Calculated properties

When a Li–Sn defect pair (Li(Zn)–Sn(Ga)) in indium gallium zinc oxide in P2/m (with its cations ordered, in its lowest form at each charge) is calculated with HSE06 (remark: not checked against measurements), the defect relaxation volume in charge state +1 at EF = E_VBM is 8.6 Å3 and the ΔV_rel (q = +1, EF = EC) is 12.3 Å3.
When dissociative electron ionisation of an isolated CrF molecule (products: Cr, F⁺, 2 e⁻) is calculated with B2GP-PLYP-D3(BJ)//ωB97X-D3(BJ) (remark: not checked against measurements), the thermochemical threshold at 0 K is 22.20 eV.
We ran PBE0-D3(BJ) on the gas-phase reaction [Li(OEt)]2 → 2 Li(OEt) (remark: not checked against measurements) and found that its Δ_dissH(298 K) is 241.4 kJ mol⁻¹ and its reaction entropy at 298 K and 1 bar is 167 J/(mol K).
We ran rev-vdW-DF2 on Al adatom layer on Al-terminated Al3Ta(110) (1.4 nm² cell) and found that its Φ at 0.7 adsorbates per nm² is 4.09 eV, its layer-averaged Bader charge of the adsorbates at a surface density of 0.7 nm⁻² is 0.01 e, its Φ at 17.2 adsorbates per nm² is 4.35 eV and its layer-averaged Bader charge of the adsorbates at a surface density of 17.2 nm⁻² is 0.03 e.
When a C–vacancy defect pair (C(O)–Vac(O)) in α-aluminum(III) oxide (charge +1, spin 1/2, about C1 symmetry, nucleus: O with 4 Al at 1.81 to 2.06 Å, 2.55 Å from the atom with the most spin) is calculated with HSE06, the isotropic ¹⁷O hyperfine constant A_iso is -15.9 MHz, the uniaxial hyperfine constant b of the oxygen-17 nucleus (A∥ = a + 2b) is -4.28 MHz, the nuclear quadrupole coupling constant of ¹⁷O is 2.42 MHz, the ηQ is 0.60, the N↑ − N↓ in the atom's Voronoi cell is 0.023 electrons and the l = 0 projected spin population in the atom's PAW sphere is 0.002 electrons.
We ran r2SCAN ΔSCF on r2SCAN+rVV10 geometries on a C atom (bonded to 2 H, O and C) of intact adsorbed BuOH on bare Cu(111) (coverage 1.14 per nm²) (remark: not checked against measurements) and found that its core-level C 1s binding-energy shift (relative to C bonded to 2 H, O and C in gaseous BuOH, after adding the adsorbate-free surface's work function) is -0.73 eV, its initial-state part of the C 1s shift (relative to C bonded to 2 H, O and C in gaseous BuOH, after adding the adsorbate-free surface's work function) is 1.41 eV and its final-state (screening) part of the C 1s shift (relative to C bonded to 2 H, O and C in gaseous BuOH, after adding the adsorbate-free surface's work function) is -2.14 eV.
When a Si atom (bonded to 1 O at 1.66 Å, 1 N at 1.70 Å and 2 Si at 2.35 to 2.37 Å; bonded to the added N; 2.7 Å into the Si from the interface) at a regular Si-Si bond with added NH (charge 0; 1.4 Å into the Si from the interface) in a stack of SiO2 on Si(001) (model 2) is calculated with PBEsol ΔSCF on HSE06 geometries (remark: atoms' shifts narrowly missed their lab check; one small model of the interface; the frozen core made Si's shifts 12% too large in test molecules), the Si 2p core-level shift (CLS) referenced to the same atom in the defect-free cell is 0.31 eV, the Si 2p chemical shift due to initial-state effects, relative to the same atom in the defect-free system is -0.06 eV and the ΔEB^final(Si 2p), screening term only, vs. the same atom without the defect is 0.37 eV.
When the reaction Rh(acac)(cod)* → Rh(CH3C(O)CHC(CH2)O)(cod)* + H* on Rh(111) precovered with 5.1 H per nm² (1.57 nm² cell, acac: acetylacetonate, cod: 1,5-cyclooctadiene) is calculated with optB88-vdW//rev-vdW-DF2 (remark: the same calculation in rev-vdW-DF2 missed its lab check on clean surfaces' barriers; any barrier to entering the layer is left out), the transition-state energy referenced to the vapour-phase reactant is -2.10 eV.
When a vacancy of Si next to interstitial H in zinc-blende SiGe in F-43m (an ordered alloy, charge 0, Cs symmetry, local vibrational mode: the 3rd highest of 3, a bend or wag of H across its bond to Ge) is calculated with HSE06 at r2SCAN's lattice, the harmonic mode frequency ω (64-site supercell, Brillouin zone sampled at one point) is 550 cm⁻¹.
When the reaction O-H* + butanal → O-(butanal·H)* on methylated a-SiO2 representing SiOCH, with surface densities of 2.8 nm⁻² for Si-CH3 and 1.4 nm⁻² for OH (1.45 nm² cell) is calculated with optB88-vdW//r2SCAN+rVV10 (remark: r2SCAN+rVV10 missed its lab check on barriers; one patch of a glass that a learned potential made; the slab may have a lower form), the activation energy from the adsorbed state is 1.61 eV and the transition-state energy relative to the separated reactants is 0.60 eV.
When the Co interstitial (Co(i)) in m-hafnium(IV) oxide (charge 0, spin 1/2, about C1 symmetry, nucleus: Co with 4 O at 1.92 to 2.16 Å and 5 Hf at 2.60 to 2.75 Å, part of the defect and with the most spin) is calculated with PBEsol on HSE06 geometries (remark: transition-metal guests' couplings missed their lab check; the orbital term is left out, and may be large), the isotropic HFC a_iso for cobalt-59 is 10.1 MHz and the anisotropic ⁵⁹Co hyperfine parameter b (A∥ = a + 2b) is 135 MHz.
When the reaction Mo(NMe2)4 → Mo(NMe2)3* + NMe2* (Mo(NMe2)4 = tetrakis(dimethylamido)molybdenum) at a full inhibitor layer of (dimethylamino)trimethylsilane (bound by SiMe3(NMe2) → SiC5H14N* + ½ H2; 2.0 per nm²), less one molecule per cell, on clean W(110) surface (1.48 nm² cell, gas at 10 Pa) is calculated with transition-state theory on optB88-vdW//r2SCAN+rVV10 (remark: not checked against measurements; the product can fall back, so it assumes a further step that takes 1 s; with estimated vibrations), the log10 of net reaction events per site per second at 150 °C, disregarding competing reactions is -3.9, the log10 of net reaction events per site per second at 250 °C, disregarding competing reactions is -3.0 and the log10 of net reaction events per site per second at 350 °C, disregarding competing reactions is -2.3.
We ran r2SCAN with spin–orbit coupling + Boltzmann transport with a constant relaxation time on Na3AgIn2 in Fd-3m (r2SCAN structure) (remark: the same calculation in r2SCAN missed its lab check on Hall coefficients for a constant mean free path; may not be converged) and found that its low-field Hall coefficient R0 at T = 295 K is 17.2 ×10⁻¹⁰ m³/C.
When the gas-phase reaction Ge(iPr)4 → Ge(iPr)3 + iPr is calculated with a collision-limit estimate on ωB97M-V//PBE0-D3(BJ) (remark: not checked against measurements), the upper-bound log10 k(p→∞) at 200 °C, with k in s⁻¹ is -11.4, the upper-bound log10 k(p→∞) at 300 °C, with k in s⁻¹ is -5.7 and the upper-bound log10 k(p→∞) at 400 °C, with k in s⁻¹ is -1.7.
We ran HSE06 on interstitial Cu in zinc-blende AlAs in F-43m and found that its shortest Cu–As bond length, q = +1 is 2.47 angstrom.
When the entrance-channel complex of the gas-phase Nb(CH3O)5 + H → Nb(CH3O)4(HCHO) + H2 abstraction (doublet) is calculated with ωB97M-V//ωB97X-D3(BJ) (remark: not checked against measurements), the H_rel (298 K, separated reactants as zero) is 1.0 kJ mol⁻¹.